Q: What does DFT (PBEsol) give for cubic IrRhZnAl (P-43m, no. 215)?
A: The E_form is -0.68 eV atom⁻¹.

Task: estimate the r2SCAN+D3(BJ)-ATM result for hexagonal CaMg6Zn6 (P6/mmm, no. 191).
Answer: E_form -0.14 eV atom⁻¹

Task: estimate the r2SCAN meta-GGA result for YWN3 (Cmcm).
Answer: cell volume per atom 13.6 Å³/atom

Q: What does r2SCAN meta-GGA give for a Cl-on-S substitution in tetragonal CuIn2AsS2 (I-4m2, no. 119) (site fraction 1/10)?
A: The a is 4.154 Å, the unit-cell parameter c is 16.81 Å, the average of the 4 shortest interatomic distances from the doping site is 2.850 Å and the ΔV/V (per-atom volumes) is 2.609 %.

Task: estimate the r2SCAN meta-GGA result for a (10-10) slab of hexagonal PrCd2 (P6/mmm, no. 191) (8.8 Å thin film).
Answer: DOS within ~0.2 eV of E_F 1.706 states/eV per atom, spin polarization near the Fermi level 54.23 % and largest on-site spin moment 2.277 Bohr magnetons

Q: What does HSE06 hybrid DFT give for a neutral vacant Al site (10-fold site) in tetragonal PdAl5 (I4/mcm, no. 140) (calculated in a cell of 48 atoms)?
A: The DOS within ~0.4 eV of E_F is 0.256 states/eV per atom.

Task: estimate the WC result for the (010) surface of VAu (P21/m) (4.1 Å film).
Answer: DOS within ~0.2 eV of E_F 0.554 states/eV per atom

Q: What does r2SCAN meta-GGA give for Ag substituting for Pt in Pt2In3 (P-3m1) (5.56% Ag)?
A: The a is 4.586 Å, the unit-cell parameter c is 5.554 Å, the average of the 11 shortest interatomic distances from the doping site is 2.940 Å and the ΔV/V (per-atom volumes) is 0.592 %.